Simulation summary

Formula; Case; Functional; Remark; Energy of charge state q minus the mean energy of states q−1 and q+1 (q is never stable when positive) [eV]
InGaZnO4 (amorphous, low density, 4.75 g/cm³); "O vacancy (charge +1; the missing O was bonded to 2 In and 1 Ga; nearest metals In at 1.6 Å, Ga at 1.9 Å, Zn at 2.5 Å, In at 2.8 Å and Ga at 3.0 Å)"; hybrid DFT (HSE06); "not checked against measurements; a learned potential made the glass"; 1.48
amorphous ternary oxide containing gallium and zinc in a mole ratio of 1 to 5; "O vacancy holding one H (charge 0; as H on metal; the missing O was bonded to 1 Ga and 3 Zn; nearest metals Ga at 1.7 Å, Zn at 2.0 Å, Zn at 2.0 Å, Zn at 2.2 Å and Zn at 3.1 Å)"; hybrid DFT (HSE06); "not checked against measurements; a learned potential made the glass"; 0.79
Ga2O3 (amorphous); "O vacancy holding one H (charge 0; as H on metal; the missing O was bonded to 3 Ga; nearest metals Ga at 1.8 Å, Ga at 1.9 Å, Ga at 2.1 Å, Ga at 3.1 Å and Ga at 3.3 Å)"; hybrid DFT (HSE06); "not checked against measurements; a learned potential made the glass"; 1.23
amorphous oxide with a metal composition of In:Ga:Zn = 1:3:6; "O vacancy holding one H (charge 0; as H on metal; the missing O was bonded to 1 Ga and 3 Zn; nearest metals Zn at 1.5 Å, Ga at 2.1 Å, Zn at 2.6 Å, Zn at 3.1 Å and Ga at 3.2 Å)"; hybrid DFT (HSE06); "not checked against measurements; a learned potential made the glass"; 2.14
amorphous ternary oxide containing gallium and zinc in a mole ratio of 1 to 1; "O vacancy (charge +1; the missing O was bonded to 3 Ga; nearest metals Ga at 1.8 Å, Ga at 2.0 Å, Ga at 2.1 Å, Zn at 3.3 Å and Zn at 3.6 Å)"; hybrid DFT (HSE06); "not checked against measurements; a learned potential made the glass"; 0.90
amorphous oxide with a metal composition of In:Ga:Zn = 1:3:2; "O vacancy (charge +1; the missing O was bonded to 2 Ga and 1 Zn; nearest metals Ga at 1.6 Å, Zn at 1.9 Å, Ga at 2.5 Å, Ga at 3.0 Å and In at 3.5 Å)"; hybrid DFT (HSE06); "not checked against measurements; a learned potential made the glass; it may ionize in a larger cell"; 0.31
amorphous oxide with a metal composition of In:Ga:Zn = 2:3:1; "O vacancy (charge +1; the missing O was bonded to 1 In and 2 Ga; nearest metals Ga at 1.8 Å, In at 2.3 Å, Ga at 2.6 Å, Ga at 3.4 Å and Ga at 3.8 Å)"; hybrid DFT (HSE06); "not checked against measurements; a learned potential made the glass"; 0.85
amorphous oxide with a metal composition of In:Ga:Zn = 1:2:1; "O vacancy (charge +1; the missing O was bonded to 1 In, 1 Ga and 1 Zn; nearest metals Ga at 1.9 Å, Zn at 2.0 Å, In at 2.9 Å, Ga at 3.1 Å and Ga at 3.2 Å)"; hybrid DFT (HSE06); "not checked against measurements; a learned potential made the glass"; 0.60
amorphous oxide with a metal composition of In:Ga:Zn = 1:1:2; "O vacancy (charge +1; the missing O was bonded to 1 In, 1 Ga and 2 Zn; nearest metals Zn at 1.8 Å, Ga at 1.9 Å, In at 2.2 Å, Zn at 2.4 Å and In at 3.4 Å)"; hybrid DFT (HSE06); "not checked against measurements; a learned potential made the glass; it may ionize in a larger cell"; 0.58
amorphous oxide with a metal composition of In:Ga:Zn = 2:1:1; "O vacancy (charge +1; the missing O was bonded to 2 In and 2 Zn; nearest metals Zn at 1.8 Å, Zn at 1.9 Å, In at 2.0 Å, In at 2.4 Å and Ga at 3.7 Å)"; hybrid DFT (HSE06); "not checked against measurements; a learned potential made the glass; it may ionize in a larger cell"; 1.06
amorphous Ga-Zn oxide (Ga:Zn = 5:1); "O vacancy (charge +1; the missing O was bonded to 1 Ga and 2 Zn; nearest metals Ga at 1.9 Å, Zn at 2.3 Å, Zn at 2.5 Å, Ga at 3.3 Å and Ga at 3.5 Å)"; hybrid DFT (HSE06); "not checked against measurements; a learned potential made the glass"; 0.66
amorphous oxide with a metal composition of In:Ga:Zn = 3:1:1; "O vacancy (charge +1; the missing O was bonded to 2 In and 1 Ga; nearest metals Ga at 1.8 Å, In at 2.0 Å, In at 2.9 Å, In at 3.3 Å and Zn at 3.3 Å)"; hybrid DFT (HSE06); "not checked against measurements; a learned potential made the glass"; 0.85